{"compound": "MnPd3Ga2(110) surface", "space_group": "P4/mmm", "system": "film thickness 4.4 Å", "method": "r2SCAN", "work function φ [eV]": 4.6}
{"compound": "PdPt9Al6", "space_group": "Pm", "system": "distant dopant pair", "method": "PBEsol", "N(E) within ~0.4 eV of E_F [states/eV per atom]": 0.292, "pair interaction energy (negative = attractive) [eV]": -0.020}
{"compound": "Mg2Cd4Zn2PTe7", "space_group": "Cm", "system": "far pair", "method": "r2SCAN", "d_min(P–P) [Å]": 7.782}
{"compound": "TiAgAl2", "space_group": "I-4m2", "system": "(100) surface, 7.8 Å film", "method": "r2SCAN+SOC", "work function φ [eV]": 4.2}
{"compound": "Mg3Y3Cu2Zn", "space_group": "P31m", "system": "iron substituting for copper (Fe_Cu), substitution level 1/6", "method": "PBEsol", "substitution energy [eV]": 0.9}
{"compound": "K2TlInAu4I8", "space_group": "P222", "method": "WC", "remark": "doubtful: the cell and its end members may not have kept one structure", "mixing enthalpy with respect to I222 KTlAu2I4 and I222 KInAu2I4 [meV atom⁻¹]": 0.107}
{"compound": "HfZr2Fe7Co2", "space_group": "C2", "method": "PBEsol", "magnetization M [μB per atom]": 0.8}
{"compound": "KAuTe2(100) surface", "space_group": "P4/mbm", "system": "film thickness 12.1 Å", "method": "LDA", "remark": "doubtful: it includes the strain energy of another functional's geometry", "surface energy γ [J/m²]": 0.2}
{"compound": "In3Al2P2As3", "space_group": "Imm2", "system": "neutral arsenic-on-aluminum antisite defect (As_Al) (next to 4 As), supercell of 30 atoms", "method": "r2SCAN", "average outward displacement of the defect's nearest neighbors [Å]": 0.140, "displacement d_max of the most displaced host atom [Å]": 0.153}
{"compound": "PbSnS2", "space_group": "P21/c", "system": "sheet, 1 layer", "method": "HSE06", "calculated minimum vertical band gap [eV]": 2.344}
{"compound": "Zr4AuAs", "space_group": "P4/mcc", "system": "Ti substituting for Zr, 1 in 16", "method": "PBEsol", "N(E) within ~0.4 eV of E_F [states/eV per atom]": 0.808}
{"compound": "Mg2CdZnO4", "space_group": "P4/mmm", "system": "neutral oxygen monovacancy (V_O) (next to 4 Cd and 2 Zn), supercell of 32 atoms", "method": "r2SCAN", "average outward displacement of the defect's nearest neighbors [Å]": -0.086, "displacement d_max of the most displaced host atom [Å]": 0.155}